Simulation summary

1. potassium hexabromoosmate(IV) (K2OsBr6) (space group C2/m), (0 0 1)-oriented surface, d_slab = 17.8 Å: vdW-DF-C09 electronic DOS in a window of about ±0.2 eV centered on the Fermi energy 0.649 states/eV per atom, spin polarization ratio near the Fermi energy -99.32 %, highest spin moment of any atom 1.311 Bohr magnetons
2. CoLa6Zn2 (space group P-62m): r2SCAN meta-GGA lattice parameter a 8.788 Å, cell parameter along the c axis 3.814 Å
3. Pt2SSe7V2 (space group Pm), Va_Se⁰ (site 1 of 7), 24 atoms per supercell: HSE06+D3(BJ) total magnetic moment per cell 3.997 Bohr magnetons, highest spin moment of any atom 1.498 Bohr magnetons
4. NbNi8 (space group I4/mmm): MACE-MPA-0 (machine-learned potential) VRH shear modulus G 86.38 GPa, VRH Young's modulus 227.9 GPa, C11 354.4 GPa, C12 102.3 GPa, C13 174.3 GPa, C33 281.4 GPa
5. PtSe2Te2Zr (space group P3m1), v_Se⁰ (site 3 of 4), 36-atom supercell, referenced to the pure elements: rVV10 E_form 3.01 eV
6. AgO2Tl (space group R-3m), Au_Ag, x_Au = 6.25%: DFT (PBEsol) (remark: doubtful) electronic DOS in a window of about ±0.4 eV centered on the Fermi energy 0.290 states/eV per atom
7. ThCrS3 (space group Pnma): SevenNet-0 (machine-learned potential) (remark: not the ground state) volume 20.8 Å³ per atom
8. Hf5In3 (space group P63/mcm), Ta_Hf (8-fold site), sublattice concentration 1/20: HSE06 hybrid DFT electronic DOS in a window of about ±0.4 eV centered on the Fermi energy 0.576 states/eV per atom
9. Co2Mo3NiSi3(11-20) slab (space group P3m1), d_slab = 7.6 Å: r2SCAN meta-GGA electronic DOS in a window of about ±0.2 eV centered on the Fermi energy 0.687 states/eV per atom
10. KCrC4H4O10 (space group C2/m), F_i⁰, 40 atoms per supercell: HSE06 hybrid DFT calculated widest gap in the density of states around EF 2.222 eV, calculated HOMO-LUMO gap 2.222 eV, total magnetic moment per cell 5 Bohr magnetons, highest spin moment of any atom 2.590 Bohr magnetons
11. In6AsP5 (space group P31m): r2SCAN meta-GGA isotropic aggregate VP 4.774 km/s, polycrystalline transverse sound velocity 2.616 km/s, elastic Debye temperature θD 292.5 K
12. AuRbS2 (space group Cmcm): DFT (PBEsol) (remark: doubtful) directional harmonic mean hole mass ⟨1/mh*⟩⁻¹ 1.126 m_0
13. Ni4Re (space group I4/m): PBEsol+DMFT calculated band gap 0.00 eV
14. CuGe2Pd8(0 0 1) slab (space group Immm), d_slab = 11.5 Å: r2SCAN meta-GGA vacuum work function 4.94 eV
15. HfPt7 (space group I4/mmm), (100) surface, 3.9 Å film: PET-OMat-S (machine-learned potential) E_surf 1.96 J/m^2
16. CrInO2(11-20) slab (space group R-3m), d_slab = 4.5 Å: DFT-LDA (remark: doubtful: it includes the strain energy of another functional's geometry) E_surf 1.76 J/m^2
17. C4CrHf2Ti (space group C2/m): HSE12s calculated band gap 0.00 eV
18. AlGa2InO6(0 0 1) slab (space group C2/c), d_slab = 5.2 Å: HISS E_vac − E_VBM 8.77 eV
19. ScZr8, (10-10) surface slab, ~7 Å thick ({11-20} of the parent hexagonal lattice): DFT (PBEsol) lattice parameter a 3.120 Å, unit cell dimension b 8.594 Å, avg. NN distance rNN 2.928 Å, vertical height h between the lowest and highest atoms 4.880 Å
20. Cu3InSn4Sr2 (space group C222), Ca_Sr, sublattice concentration 1/6: r2SCAN meta-GGA lattice parameter a 6.314 Å, unit cell dimension b 6.324 Å, cell parameter along the c axis 11.67 Å, average nearest-neighbor distance at the 16-coordinate dopant site 3.530 Å, ΔV/V (per-atom volumes) -0.823 %
21. HgNaSe (space group C2/m): HSE06 hybrid DFT calculated band gap 2.27 eV
22. Ag2Cl3Li (space group I4/mmm): DFT (PBEsol) C44 3.60 GPa, VRH Poisson's ratio 0.422, isotropic aggregate VP 3.576 km/s, polycrystalline transverse sound velocity 1.312 km/s, elastic Debye temperature θD 165.0 K
23. cobalt monotelluride (CoTe) (space group P4/nmm), Au_Co, sublattice concentration 1/16: DFT-LDA (remark: doubtful: it includes the strain energy of another functional's geometry) energy of substitution 0.88 eV
24. C2Ge5Si7 (space group C2), Ga_Si (site 4 of 4), sublattice concentration 1/21: HSE06 hybrid DFT calculated widest gap in the density of states around EF 0.754 eV, calculated HOMO-LUMO gap 0.000 eV
25. As3BrO6Pb2 (space group P21/m), Sn_As (site 1 of 3), sublattice concentration 1/12: HSE06 hybrid DFT calculated widest gap in the density of states around EF 2.157 eV, calculated HOMO-LUMO gap 1.465 eV, total magnetic moment per cell 1 Bohr magnetons
26. CsLaTe2(11-20) slab (space group R-3m), d_slab = 7.0 Å: DFT (PBEsol) electron affinity (EA) 2.74 eV
27. Fe5PdPt4 (space group P2/m): r2SCAN meta-GGA net magnetic moment μ 1.77 μB per atom
28. La2OSn, (001) surface slab, ≈9-Å-thick layer, indices in the ordered crystal's lattice basis: HSE06 hybrid DFT (remark: doubtful) vacuum work function 3.26 eV
29. BiSb2GaTe6 (space group Cm), sheet, 3 layers: HSE06+D3 energy of cleavage 0.24 J/m^2
30. Ga4P3Sb(0 1 0) slab (space group Cm), d_slab = 7.9 Å: HSE06 hybrid DFT E_surf 0.65 J/m^2
31. Al2CTa3 (space group P4132), Be_Al, sublattice concentration 1/8: mBEEF energy of substitution 0.50 eV
32. RbNa5As2 (space group Immm), (010) surface, 13.4 Å film: TASK E_vac − E_VBM 2.17 eV